DFT results

At the DFT-r2SCAN level, cubic CoPt7 (Fm-3m) shows an orbital-resolved DOS at E_F for Co 3d (eV⁻¹ per Co atom) of 0.24 and an orbital-resolved DOS at E_F for Pt 5d (eV⁻¹ per Pt atom) of 0.96.

At the DFT-r2SCAN level, orthorhombic Ti2Pd5Pt (Pbam) shows an orbital-resolved DOS at E_F for Ti 3d (eV⁻¹ per Ti atom) of 0.84, an orbital-resolved DOS at E_F for Pd 4d (eV⁻¹ per Pd atom) of 0.065 and an orbital-resolved DOS at E_F for Pt 5d (eV⁻¹ per Pt atom) of 0.059.

At the DFT-r2SCAN level, tetragonal MgTiPd2Cu2Al2 (P-4m2) shows an orbital-resolved DOS at E_F for Ti 3d (eV⁻¹ per Ti atom) of 1.27, an orbital-resolved DOS at E_F for Pd 4d (eV⁻¹ per Pd atom) of 0.18, an orbital-resolved DOS at E_F for Cu 3d (eV⁻¹ per Cu atom) of 0.12 and an orbital-resolved DOS at E_F for Al 3p (eV⁻¹ per Al atom) of 0.38.

According to DFT-r2SCAN, monoclinic Ba4SrCa (P2/m) has an orbital-resolved DOS at E_F for Ba 5d (eV⁻¹ per Ba atom) of 1.01, an orbital-resolved DOS at E_F for Sr 4d (eV⁻¹ per Sr atom) of 0.57 and an orbital-resolved DOS at E_F for Ca 3d (eV⁻¹ per Ca atom) of 0.52.

At the DFT-r2SCAN level, monoclinic ScHf2As3 (C2/m) shows an orbital-resolved DOS at E_F for Sc 3d (eV⁻¹ per Sc atom) of 0.45, an orbital-resolved DOS at E_F for Hf 5d (eV⁻¹ per Hf atom) of 0.59, an orbital-resolved DOS at E_F for As 4s (eV⁻¹ per As atom) of 0.003 and an orbital-resolved DOS at E_F for As 4p (eV⁻¹ per As atom) of 0.072.

At the r2SCAN+rVV10 level, KAgAmTe3 (Cmcm) shows an orbital-resolved DOS at E_F for Ag 4d (eV⁻¹ per Ag atom) of 0.15, an orbital-resolved DOS at E_F for Am 6d (eV⁻¹ per Am atom) of 0.11, an orbital-resolved DOS at E_F for Am 5f (eV⁻¹ per Am atom) of 1.04, an orbital-resolved DOS at E_F for Te 5s (eV⁻¹ per Te atom) of 0.006 and an orbital-resolved DOS at E_F for Te 5p (eV⁻¹ per Te atom) of 0.55.

According to DFT-r2SCAN, La2Pt3Ga6 (P-62m) has an orbital-resolved DOS at E_F for La 5d (eV⁻¹ per La atom) of 0.66, an orbital-resolved DOS at E_F for La 4f (eV⁻¹ per La atom) of 0.088, an orbital-resolved DOS at E_F for Pt 5d (eV⁻¹ per Pt atom) of 0.22, an orbital-resolved DOS at E_F for Ga 4s (eV⁻¹ per Ga atom) of 0.052 and an orbital-resolved DOS at E_F for Ga 4p (eV⁻¹ per Ga atom) of 0.40.

According to r2SCAN+rVV10, La4Bi4O3S8F (I-42m) has an orbital-resolved DOS at E_F for F 2p (eV⁻¹ per F atom) of 0.002.